Simulation summary

Task: estimate the PBEsol result for orthorhombic potassium aluminate (ε_biax = -1.6% in the (001) plane).
Answer: lowest zone-centre optic mode frequency (negative when imaginary) 28.98 cm-1, one-third of the trace of the high-frequency dielectric tensor 2.781 and zero-frequency electronic refractive index (directional average) 1.668
Measurements on unstrained KAlO2 (Pbca) find a refractive index of 1.603 (at 589 nm).

Q: What does MACE-MPA-0 (machine-learned potential) give for tetragonal Ag1 Er1 La2 (I4/mmm)?
A: The lowest zone-centre optic mode frequency (negative when imaginary) is 40.78 cm-1.

Task: estimate the PBEsol result for monoclinic Ag1 Bi2 F8 (C2/m).
Answer: lowest zone-centre optic mode frequency (negative when imaginary) 67.80 cm-1

Task: estimate the EAM (force field) result for tetragonal Mo6 W1 (I4/mmm).
Answer: lowest zone-centre optic mode frequency (negative when imaginary) 87.17 cm-1

Q: What does MACE-MPA-0 (machine-learned potential) give for rhombohedral Al12 Co1 Cu1 (R3̄)?
A: The lowest zone-centre optic mode frequency (negative when imaginary) is 32.39 cm-1.

Q: What does PBEsol give for tetragonal Ta3 V4 (I4/mmm)?
A: The lowest zone-centre optic mode frequency (negative when imaginary) is 43.77 cm-1.

Q: What does GFN1-xTB (tight binding) give for tetragonal Al1 As3 Ga2 (I4̄m2) (ε_biax = +1.2% in the (001) plane)?
A: The lowest zone-centre optic mode frequency (negative when imaginary) is 60.18 cm-1.

Q: What does PBEsol give for Li2PbSn (F-43m)?
A: The lowest zone-centre optic mode frequency (negative when imaginary) is 91.94 cm-1.

Q: What does SevenNet-0 (machine-learned potential) give for tetragonal Co3 Ru3 Ta1 Ti1 (P4̄m2)?
A: The lowest zone-centre optic mode frequency (negative when imaginary) is 78.26 cm-1.

Q: What does LDA give for orthorhombic C2 Cl4 N3 P1 (Cmcm)?
A: The lowest zone-centre optic mode frequency (negative when imaginary) is 39.15 cm-1.

Q: What does MACE-MPA-0+D3(BJ) (machine-learned potential) give for trigonal Na2 Se2 Sr1 (P3̄m1)?
A: The lowest zone-centre optic mode frequency (negative when imaginary) is 94.81 cm-1.

Task: estimate the SevenNet-0 (machine-learned potential) result for hexagonal Au1 Bi2 Zr6 (P6̄2m).
Answer: lowest zone-centre optic mode frequency (negative when imaginary) 28.51 cm-1

Task: estimate the PET-MAD-S 1.6 (machine-learned potential) result for tetragonal Ag1 Cl1 Ra1 S1 (P4/nmm).
Answer: lowest zone-centre optic mode frequency (negative when imaginary) 19.36 cm-1

Q: What does PBEsol give for cubic Bi1 Ca1 O6 Ra1 Sc1 (F4̄3m)?
A: The lowest zone-centre optic mode frequency (negative when imaginary) is -183.9 cm-1, the one-third of the trace of the high-frequency dielectric tensor is 5.032, the zero-frequency electronic refractive index (directional average) is 2.243 and the optical birefringence (extraordinary minus ordinary) is 0.000.

Q: What does SevenNet-l3i5 (machine-learned potential) give for TiRuAl3 (P3m1)?
A: The lowest zone-centre optic mode frequency (negative when imaginary) is 129.0 cm-1.

Task: estimate the PBEsol result for tetragonal Ag1 Ba2 Co1 N1 (P4/mmm).
Answer: lowest zone-centre optic mode frequency (negative when imaginary) 35.27 cm-1